With DFT-LDA, we obtain for Ti2ZrVGe2 [P-4m2] a lowest Γ-point phonon frequency excluding acoustic modes (imaginary reported as negative) of 107.4 1/cm. Calculations on CaMg3Bi2N6 [P1] with GGA-PBEsol (remark: doubtful) yield a total (electronic + ionic) dielectric constant of 12.7. With r²SCAN, we obtain for Mg<sub>5</sub>Y [Cmmm] (+1.2% shear, axes [001] and [100]) a density of states N(E) averaged over approximately E<sub>F</sub> ± 0.2 eV of 0.547 states/eV per atom, a ΔE vs. the undeformed cell of 0.355 meV atom⁻¹ and a shear stress component of 0.399 GPa. With HSE, we obtain for BaCu<sub>2</sub>O<sub>2</sub> [I4<sub>1</sub>/amd] (P = 9 GPa) a theoretical band gap of 2.77 eV. Calculations on Cd<sub>3</sub>Mg<sub>2</sub>S<sub>6</sub>Zn [P-4m2] with GGA-PBEsol yield a bulk modulus B of 62 GPa. Calculations on TiFeCoSi [F-43m] (+0.75% biaxial strain in the (001) plane) with MACE-MPA-0 (machine-learned potential) yield a lowest Γ-point phonon frequency excluding acoustic modes (imaginary reported as negative) of 234.5 1/cm. Calculations on AsIn<sub>4</sub>N<sub>2</sub>P [Pm] (+2.25% shear, axes [010] and [001]) with r²SCAN (remark: without LO-TO splitting) yield a top zone-centre optical mode of 499 1/cm. Calculations on Ba2AgO2F [R-3m] with PBEsol+D3 (remark: doubtful) yield an orientationally averaged effective hole mass (harmonic average) of 2.604 m_0. Calculations on ZrGeO4 [Cmmm] (at 6 GPa) with N12 yield a theoretical minimum direct band gap of 1.709 eV. Calculations on Al2PAs [P-4m2] (at 1 GPa) with GFN1-xTB (tight binding) yield a mean atomic volume of 21.2 A^3/atom. Calculations on LuHAt2 [P63/mmc] (at 4 GPa) with MVS yield a theoretical minimum direct band gap of 3.605 eV. With HSE, we obtain for NiSi2 [Cmce] a density of states N(E) averaged over approximately E<sub>F</sub> ± 0.4 eV of 0.231 states/eV per atom. With GGA-PBEsol, we obtain for Be<sub>3</sub>S<sub>8</sub>Zn<sub>5</sub> [P3m1] a bulk modulus B of 84 GPa. With PBEsol+SOC, we obtain for CoMgMn<sub>3</sub>O<sub>8</sub> [P6<sub>3</sub>mc] (remark: not the ground state; doubtful: the gap is so narrow that the bands may be inverted) a m<sub>e</sub>* of 3.15 m_0. Calculations on orthorhombic Nb3MoCN2 [Immm, No. 71] with WC yield a density of states N(E) averaged over approximately E<sub>F</sub> ± 0.2 eV of 0.403 states/eV per atom. Calculations on Zr2AuGa [Pmm2] with vdW-DF-cx yield a density of states N(E) averaged over approximately E<sub>F</sub> ± 0.2 eV of 0.711 states/eV per atom and a Fermi-surface average of v<sub>F</sub> of 3.193 10⁵ m/s. With HSE, we obtain for AlAsCdS [R3m] (cell parameters taken from CdGaAsS) a theoretical band gap of 2.08 eV. Calculations on Ni<sub>6</sub>Sc<sub>4</sub>TiV [C2/m] (P = 5 GPa) with PET-OMAD-S (machine-learned potential) yield a mean atomic volume of 13.9 A^3/atom. With PET-MAD-S 1.6 (machine-learned potential), we obtain for Ag<sub>3</sub>C<sub>3</sub>N<sub>3</sub>S<sub>2</sub>Te [Cm] a mean atomic volume of 25.0 A^3/atom. Calculations on AuBiOTe [P4/nmm] with HISS+SOC yield a theoretical minimum direct band gap of 0.440 eV. With optB86b-vdW, we obtain for V5Ga [Cmmm] (on the lattice of V5Si) a density of states N(E) averaged over approximately E<sub>F</sub> ± 0.2 eV of 1.043 states/eV per atom. Calculations on MgNiCuSn [F-43m] with HSE yield a density of states N(E) averaged over approximately E<sub>F</sub> ± 0.2 eV of 0.223 states/eV per atom, a Fermi-surface average of v<sub>F</sub> of 11.81 10⁵ m/s, a G<sub>H</sub> of 45.23 GPa, a Young's modulus E in the Hill approximation of 118.7 GPa, an elastic stiffness coefficient c<sub>11</sub> of 133.1 GPa and an elastic stiffness coefficient c<sub>12</sub> of 91.37 GPa. Calculations on Mg3Ga [Pm-3m] with r²SCAN yield a lowest Γ-point phonon frequency excluding acoustic modes (imaginary reported as negative) of 138.2 1/cm, a total EPC strength λ of 0.480 and an electronic mean free path at room temperature of 12.04 nm. Calculations on Ga<sub>2</sub>S<sub>2</sub>Se<sub>2</sub>Sr [Cccm] with r2SCAN+D4 yield an enthalpy of formation of -1.33 eV per atom.